DFT results

When Me-amd adsorbed on Al-terminated θ-CuAl2(001) precovered with 8.2 N per nm² (1.46 nm² cell, Me-amd: N,N'-dimethylacetamidinate) is calculated with rev-vdW-DF2 (remark: this method missed its lab check on clean surfaces; the surface itself rearranges; the search may have missed a lower arrangement of the layer; may include a further rebuilding of the surface), the ΔEf (vs. CH4(g), NH3(g), H2(g)) is 2.48 eV and the adsorption energy difference from the bare surface (positive if weaker) is 0.10 eV.

We ran r²SCAN+rVV10//rev-vdW-DF2 on Rh(acac) adsorbed on Rh(111) precovered with 2.5 I per nm² (1.57 nm² cell, acac: acetylacetonate) (remark: the same calculation in rev-vdW-DF2 missed its lab check on clean surfaces; the slab's lower magnetic state isn't used) and found that its ΔEf [Rh(s), CH4(g), H2O(g), H2(g) reference] is 5.71 eV.

When adsorbed Mo(CO)3 on silicon-terminated MoSi2(10-11) (hexagonal polymorph) is calculated with rev-vdW-DF2 (remark: this method missed its lab check), the ΔEf [Mo(s), CH4(g), H2O(g), H2(g) reference] is 3.91 eV.

We ran rev-vdW-DF2 on CH2 on Mo(110) (remark: this method missed its lab check) and found that its E_f (vs. CH4(g), H2(g)) is 0.24 eV.

We ran r2SCAN on a single N-for-O substitution in a low-density model of amorphous InGaZnO4 at 4.75 g/cm³ (at an O site originally bonded to Ga at 1.81 Å, In at 2.05 Å, In at 2.21 Å, Fermi level at the conduction band minimum, against ½N2 and ½O2) (remark: a learned potential made the glass; not checked against measurements, and a related check on crystals missed; a single hole may be bound too weakly; one site in one model; may include the glass's own relaxation) and found that its defect formation energy, q = 0 is 4.44 eV.

We ran HSE06 on In on Al's site near the interface of amorphous Al2O3 on amorphous InGaZn4O7 (0.9 Å into the amorphous Al2O3 from interface 1, at a site bonded to 4 O, Fermi level at the VBM of amorphous InGaZn4O7, against tetragonal In and fcc Al) (remark: one site in one model; not converged with the cell's size; a hybrid's energy for a metal is a doubtful reference; not checked against measurements) and found that its formation energy (q = +1) is 4.05 eV.

When CH3C(O)CHCHCHC adsorbed on Ru(0001) is calculated with rev-vdW-DF2 (remark: this method missed its lab check), the ΔEf (vs. CH4(g), H2O(g), H2(g)) is 4.53 eV.

We ran optB88-vdW//rev-vdW-DF2 on Ta(HF)NF2 adsorbed on N-terminated ε-TaN(10-11) (remark: the same calculation in rev-vdW-DF2 missed its lab check; some starts fell apart, so it may be short-lived) and found that its ΔEf [Ta(s), HF(g), NH3(g), H2(g) reference] is -6.07 eV.

We ran RPBE//rev-vdW-DF2 on Ta(CH3)I4 adsorbed on the Al-terminated Al3Ta(110) surface (remark: the same calculation in rev-vdW-DF2 missed its lab check) and found that its ΔEf [Ta(s), CH4(g), HI(g), H2(g) reference] is -2.51 eV.

We ran DD-PBE0 on the F_O defect in a-In-Ga-Zn-O with a cation ratio of In:Ga:Zn = 2:1:2 (at an O site originally bonded to Ga at 1.90 Å, Zn at 2.05 Å, Zn at 2.05 Å, Zn at 2.05 Å, Fermi level at the conduction band minimum, against ½F2 and ½O2) (remark: a learned potential made the glass; not checked against measurements; one site in one model) and found that its defect formation energy, q = +1 is -0.69 eV.

We ran optB88-vdW//rev-vdW-DF2 on P2* on Si-terminated PtSi(011) (setting with b < a < c) (remark: the same calculation in rev-vdW-DF2 missed its lab check) and found that its E_f (vs. PH3(g), H2(g)) is -0.96 eV.

When AlF2 adsorbed on Al/Co-terminated CoAl(110) is calculated with optB88-vdW//rev-vdW-DF2 (remark: the same calculation in rev-vdW-DF2 missed its lab check), the formation energy relative to Al(s), HF(g) and H2(g) is -4.44 eV.

When F on O's site in amorphous In-Ga-Zn oxide (In:Ga:Zn = 1:3:6) (at an O site originally bonded to Ga at 1.85 Å, Zn at 1.96 Å, Zn at 2.05 Å, In at 2.63 Å, Fermi level at the conduction band minimum, against ½F2 and ½O2) is calculated with HISS (remark: a learned potential made the glass; not checked against measurements; one site in one model), the defect formation energy, q = +1 is -0.14 eV and the defect formation energy, q = -1 is 0.24 eV.

We ran r²SCAN+rVV10//rev-vdW-DF2 on Ni(PF3)2 adsorbed on the Ni/Si-terminated NiSi(111) surface (remark: the same calculation in rev-vdW-DF2 missed its lab check) and found that its ΔEf [Ni(s), HF(g), PH3(g), H2(g) reference] is -6.02 eV.

When IrH(CO)2 on Ir(111) is calculated with optB88-vdW//rev-vdW-DF2 (remark: the same calculation in rev-vdW-DF2 missed its lab check), the ΔEf [Ir(s), CH4(g), H2O(g), H2(g) reference] is 2.15 eV.

We ran HSE06 on self-trapped holes (a peroxide at charge +2) in amorphous In-Zn oxide (In:Zn = 1:2) (on atoms within a few Å of an O site at the top of the valence band, originally bonded to Zn at 1.89 Å, Zn at 2.00 Å, In at 2.17 Å, In at 2.51 Å, Fermi level at the conduction band minimum, against the perfect film) (remark: a learned potential made the glass; not checked against measurements, and a related check on crystals missed; one site in one model; includes a lasting rearrangement of the glass) and found that its defect formation energy, q = +2 is 2.80 eV.

When CH2CNHCH adsorbed on the Co/Si-terminated CoSi(100) surface is calculated with r²SCAN+rVV10//rev-vdW-DF2 (remark: the same calculation in rev-vdW-DF2 missed its lab check; the slab's lower magnetic state isn't used), the ΔEf (vs. CH4(g), NH3(g), H2(g)) is 3.74 eV.

We ran RPBE//rev-vdW-DF2 on CH2CH adsorbed on Al/Sc-terminated Al3Sc(111) (remark: the same calculation in rev-vdW-DF2 missed its lab check) and found that its E_f (vs. CH4(g), H2(g)) is 2.79 eV.

We ran r²SCAN+rVV10//rev-vdW-DF2 on TiCpCl2 adsorbed on Si/Ti-terminated C54-TiSi2(131) (axes a < b < c) (remark: the same calculation in rev-vdW-DF2 missed its lab check) and found that its ΔEf [Ti(s), CH4(g), HCl(g), H2(g) reference] is -0.84 eV.

When BHN(C(CH3)(NCH3))(CH3) adsorbed on Co(0001) is calculated with RPBE//rev-vdW-DF2 (remark: the same calculation in rev-vdW-DF2 missed its lab check), the formation energy ΔEf with respect to gaseous BH3, NH3, CH4 and H2 is 4.35 eV.

We ran HSE06 (relaxed in HSE06) on an O vacancy in amorphous Ga-Zn oxide (Ga:Zn = 2:1) (mean over sites, Fermi level at the conduction band minimum, against ½O2) (remark: a learned potential made the glass; not checked against measurements) and found that its defect formation energy, q = +2 is 4.85 eV and its defect formation energy, q = 0 is 3.83 eV.

We ran DD-PBE0 on F on O's site in amorphous In-Zn oxide (In:Zn = 5:1) (at an O site originally bonded to Zn at 1.90 Å, In at 2.09 Å, In at 2.22 Å, Fermi level at the conduction band minimum, against ½F2 and ½O2) (remark: a learned potential made the glass; not checked against measurements; one site in one model) and found that its defect formation energy, q = +1 is -1.75 eV.

When N on O's site in amorphous In-Ga-Zn oxide (In:Ga:Zn = 1:1:2) (mean over sites, Fermi level at the conduction band minimum, against ½N2 and ½O2) is calculated with r2SCAN (remark: a learned potential made the glass; not checked against measurements, and a related check on crystals missed), the defect formation energy, q = +1 is 5.51 eV and the defect formation energy, q = -1 is 3.86 eV.

When interstitial molecular O2 in amorphous indium zinc oxide (In:Zn = 1:3) (at a site beside a void where it rests at charge 0 as a triplet O2 molecule, with O bonded to no metal, and O bonded to Zn at 2.47 Å, Fermi level at the conduction band minimum, against O2 gas) is calculated with r2SCAN (remark: a learned potential made the glass; not checked against measurements, and a related check on crystals missed; without dispersion; one site in one model; includes a lasting rearrangement of the glass), the defect formation energy, q = -2 is 0.60 eV.

We ran DD-PBE0 on interstitial molecular O2 in amorphous gallium zinc oxide (Ga:Zn = 1:5) (at a site beside a void where it rests at charge 0 as a triplet O2 molecule, with O bonded to Zn at 2.29 Å, and O bonded to Zn at 2.44 Å, Fermi level at the conduction band minimum, against O2 gas) (remark: a learned potential made the glass; not checked against measurements, and a related check on crystals missed; without dispersion; one site in one model) and found that its defect formation energy, q = 0 is 1.32 eV and its defect formation energy, q = -1 is 0.01 eV.

When CH3N on W(110) is calculated with rev-vdW-DF2 (remark: this method missed its lab check), the ΔEf (vs. CH4(g), NH3(g), H2(g)) is -0.83 eV.

We ran RPBE//rev-vdW-DF2 on CH3C(CH3)(O)NC(CH3)N on Cu(111) (remark: the same calculation in rev-vdW-DF2 missed its lab check) and found that its formation energy ΔEf with respect to gaseous CH4, NH3, H2O and H2 is 8.36 eV.

We ran r2SCAN on interstitial carbon close to the interface of SiO2 with the (11-20) face of 4H-SiC (2.2 Å into the amorphous SiO2 from interface 1, bonded to 1 O + 1 Si at charge +2, bonded to 1 O + 2 Si at charge -2, Fermi level at the VBM of 4H-SiC, against graphite) (remark: one site in one model; includes a wider rearrangement of the stack; the defect moves or rebonds away from this site; not checked against measurements) and found that its formation energy (q = +2) is 4.74 eV.

When V_O near the a-HfO2/1L-WSe2 interface (5.0 Å into the amorphous HfO2 from interface 2, at a site bonded to 3 Hf, Fermi level at the VBM of monolayer WSe2, against O2 molecules) is calculated with HISS (remark: one site in one model; not checked against measurements), the formation energy (q = +1) is 4.96 eV and the formation energy (q = 0) is 6.80 eV.

When C2H5(ads) on TiSi(210) (Si-term., b < c < a) is calculated with RPBE//rev-vdW-DF2 (remark: the same calculation in rev-vdW-DF2 missed its lab check), the E_f (vs. CH4(g), H2(g)) is 1.75 eV.